First-principles data

crystal, functional, remark, log10[k∞(200 °C)/s⁻¹], log10[k∞(300 °C)/s⁻¹], log10[k∞(400 °C)/s⁻¹]
gas-phase reaction ZnH(SiH3) → Zn + SiH4, transition-state theory on r2SCAN-D4//PBE0-D3(BJ), not checked against measurements, -13.9, -9.1, -5.7
gas-phase reaction WEt5 → WHEt4 + C2H4, transition-state theory on ωB97M(2)//PBE0-D3(BJ), not checked against measurements, 2.6, 4.4, 5.7